DFT results

majindeite (Mg2Mo3O8) by AM05 (remark: doubtful: this method may have relaxed the cell to another structure than the given one) → calculated widest DOS gap near the Fermi level E_F 0.850 eV, calculated HOMO-LUMO energy gap ΔE_HL 0.850 eV
BeTe in F-43m, Cr substituting for Be, 1 in 27 by DD-r²SCANH → calculated widest DOS gap near the Fermi level E_F 1.296 eV, total spin magnetic moment of the cell 4 μ_B, highest spin moment of any atom 3.788 μ_B [experiment: undoped BeTe (F-43m): band gap = 2.8 eV]
Cl6 In2 Sc1 Tl1 in R3, no. 146, Mg(Tl), on 1 of 4 sublattice sites by HSE06 hybrid DFT → calculated widest DOS gap near the Fermi level E_F 1.966 eV, calculated HOMO-LUMO energy gap ΔE_HL 1.569 eV, total spin magnetic moment of the cell 1 μ_B, highest spin moment of any atom 0.242 μ_B
wurtzite-stannite Ag2HgSnS4 by r²SCANh → calculated widest DOS gap near the Fermi level E_F 0.962 eV, calculated HOMO-LUMO energy gap ΔE_HL 0.962 eV [experiment: band gap = 1.32 eV (wurtzite-stannite)]
Si1 Sn1 Te3 in P-1, no. 2 by HSE06 hybrid DFT → calculated widest DOS gap near the Fermi level E_F 0.370 eV, calculated HOMO-LUMO energy gap ΔE_HL 0.370 eV
Al1 In2 P3 in Pm, no. 6, V(P)⁰ (site 6 of 6), 24-atom simulation cell by HSE06 hybrid DFT → calculated widest DOS gap near the Fermi level E_F 0.669 eV, calculated HOMO-LUMO energy gap ΔE_HL 0.000 eV
Bi2 Ge1 Te4 in R-3m, no. 166, Be(Ge), on 1 of 4 sublattice sites by PBE0+SOC → calculated widest DOS gap near the Fermi level E_F 0.802 eV, calculated HOMO-LUMO energy gap ΔE_HL 0.802 eV [experiment: undoped Bi2 Ge1 Te4 (trigonal, R-3m): band gap = 0.19 eV]
Ba1 La1 N1 O1 in Pmc2_1, no. 26, V(Ba)⁰, 32-atom simulation cell by DFT (PBEsol) (remark: doubtful: the moment doesn't fit the electron count, so bands are partly filled on this k-mesh) → calculated widest DOS gap near the Fermi level E_F 1.346 eV, calculated HOMO-LUMO energy gap ΔE_HL 0.000 eV
Ba4 P2 Pd1 in I-42d, no. 122, Co(Pd), on 1 of 4 sublattice sites by HSE06 hybrid DFT (remark: doubtful: the moment doesn't fit the electron count, so bands are partly filled on this k-mesh) → calculated widest DOS gap near the Fermi level E_F 0.900 eV, calculated HOMO-LUMO energy gap ΔE_HL 0.000 eV, total spin magnetic moment of the cell 2 μ_B, highest spin moment of any atom 1.986 μ_B
scheelite-type YVO4 by HSE06 hybrid DFT → calculated widest DOS gap near the Fermi level E_F 4.535 eV, calculated HOMO-LUMO energy gap ΔE_HL 4.535 eV [experiment: YVO4 (I41/amd): band gap = 3.7 eV (host lattice of activated phosphor)]
Ge in P4_32_12, no. 96, Mn(Ge) (site 1 of 2), on 1 of 48 sublattice sites by PBEsol0 (remark: doubtful) → calculated widest DOS gap near the Fermi level E_F 0.780 eV, calculated HOMO-LUMO energy gap ΔE_HL 0.780 eV
Cd1 Na2 O4 Sn1 in P2/m, no. 10, Na(Sn)⁰, 32-atom simulation cell by N12 → calculated widest DOS gap near the Fermi level E_F 1.835 eV, calculated HOMO-LUMO energy gap ΔE_HL 0.000 eV
MgZn2Se2Te in P3m1, P substituting for Se (site 4 of 4), 1 in 12 by HSE06 hybrid DFT → calculated widest DOS gap near the Fermi level E_F 1.699 eV, calculated HOMO-LUMO energy gap ΔE_HL 0.000 eV
ordered Mg0.25Cd0.75S0.75Se0.25 in Pm, no. 6, P(S) (site 3 of 3), on 1 of 12 sublattice sites by HSE06 hybrid DFT → calculated widest DOS gap near the Fermi level E_F 1.991 eV, calculated HOMO-LUMO energy gap ΔE_HL 0.000 eV
YGe2NbO8 in I-4m2, Bi substituting for Ge (site 1 of 2), 1 in 6 by HSE06 hybrid DFT (remark: doubtful: the run may have ended in a false, metastable or unconverged electronic or spin state) → calculated widest DOS gap near the Fermi level E_F 1.140 eV, total spin magnetic moment of the cell 0.500 μ_B, highest spin moment of any atom 0.080 μ_B
cinnabar CdTe, Se(Te), on 1 of 12 sublattice sites by sX-LDA → calculated widest DOS gap near the Fermi level E_F 0.706 eV, calculated HOMO-LUMO energy gap ΔE_HL 0.706 eV [experiment: undoped CdTe (F-43m): band gap = 1.45 eV (bulk)]
Ni3 O6 Pt1 in R3, no. 146, Cu(i)⁰, 40-atom simulation cell by HSE06 hybrid DFT → calculated widest DOS gap near the Fermi level E_F 1.560 eV, calculated HOMO-LUMO energy gap ΔE_HL 0.000 eV, total spin magnetic moment of the cell 5 μ_B, highest spin moment of any atom 1.669 μ_B
As2 Se3 in C2/m, no. 12 by optB88-vdW → calculated widest DOS gap near the Fermi level E_F 0.622 eV, calculated HOMO-LUMO energy gap ΔE_HL 0.622 eV [experiment: As2 Se3 (amorphous): optical gap = 1.8 eV (300 K, optical absorption)]
ordered W0.5Mo0.5S0.5Se1.5 in P2/m, no. 10, As(Se) (site 3 of 3), on 1 of 12 sublattice sites by HSE06+D3(BJ) → calculated widest DOS gap near the Fermi level E_F 0.774 eV, calculated HOMO-LUMO energy gap ΔE_HL 0.000 eV
Be2 Mg1 Se3 in Cc, no. 9, S(Se) (next to 3 Be and 1 Mg), S doping level: 2.78% by HSE06 hybrid DFT (remark: doubtful: the cell may not be fully relaxed) → calculated widest DOS gap near the Fermi level E_F 3.528 eV, calculated HOMO-LUMO energy gap ΔE_HL 3.528 eV
Pb2Ti3O8 in P-1, Ga substituting for Pb, 1 in 4 by r²SCAN+rVV10 → calculated widest DOS gap near the Fermi level E_F 1.994 eV, calculated HOMO-LUMO energy gap ΔE_HL 0.216 eV
ordered Mg0.25Zn0.75S0.5Se0.5 in Pm, no. 6, Mg(Zn)⁰ (site 3 of 3), 32-atom simulation cell by HSE06 hybrid DFT → calculated widest DOS gap near the Fermi level E_F 3.034 eV, calculated HOMO-LUMO energy gap ΔE_HL 3.034 eV
Hg1 Mg2 Te6 Zn3 in P3m1, no. 156, V(Te)⁰ (site 3 of 6), 36-atom simulation cell by r²SCAN+rVV10 → calculated widest DOS gap near the Fermi level E_F 1.673 eV, calculated HOMO-LUMO energy gap ΔE_HL 1.673 eV
Mg2 O7 V2 in C2/c, no. 15, Cu(Mg), on 1 of 8 sublattice sites by HSE06 hybrid DFT → calculated widest DOS gap near the Fermi level E_F 3.885 eV, calculated HOMO-LUMO energy gap ΔE_HL 3.885 eV, total spin magnetic moment of the cell 1 μ_B, highest spin moment of any atom 0.778 μ_B
ordered Sn0.5GeSi1.5N4 in Imm2, no. 44 by GW (G₀W₀@HSE06) → calculated widest DOS gap near the Fermi level E_F 3.858 eV, calculated HOMO-LUMO energy gap ΔE_HL 3.858 eV
F3 In1 Mn1 in P-1, no. 2, Bi(Mn), on 1 of 6 sublattice sites by DFT (PBEsol) (remark: not the ground state) → calculated widest DOS gap near the Fermi level E_F 0.393 eV, calculated HOMO-LUMO energy gap ΔE_HL 0.000 eV
half-Heusler ZrPdGe in F-43m, no. 216, Hf(Zr), on 1 of 8 sublattice sites by evGW0@r²SCAN → calculated widest DOS gap near the Fermi level E_F 1.041 eV, calculated HOMO-LUMO energy gap ΔE_HL 1.041 eV
wurtz-stannite Li2CdGeO4 by DD-PBE0 → calculated widest DOS gap near the Fermi level E_F 5.122 eV, calculated HOMO-LUMO energy gap ΔE_HL 5.122 eV
Cu2 S2 Si1 Te2 Zn1 in C2, no. 5, Se(Te), on 1 of 8 sublattice sites by HSE12+SOC → calculated widest DOS gap near the Fermi level E_F 2.055 eV, calculated HOMO-LUMO energy gap ΔE_HL 2.055 eV
Ag2 F1 H2 I1 O1 in P2_1, no. 4, V(Ag)⁰ (7-fold site), 28-atom simulation cell by HSE06 hybrid DFT → calculated widest DOS gap near the Fermi level E_F 2.414 eV, calculated HOMO-LUMO energy gap ΔE_HL 0.000 eV
Cr2 K2 O7 in C2/c, no. 15 by r2SCAN meta-GGA → calculated widest DOS gap near the Fermi level E_F 3.029 eV, calculated HOMO-LUMO energy gap ΔE_HL 3.029 eV
monoclinic InVO4 in C2/m, no. 12, Cu(In) (site 1 of 2), on 1 of 4 sublattice sites by DD-r²SCANH (remark: doubtful) → calculated widest DOS gap near the Fermi level E_F 2.945 eV